DFT results

Task: estimate the DFT-r2SCAN result for Chevrel-phase Mo6AgSe8.
Answer: V/N 21.0 Å3/atom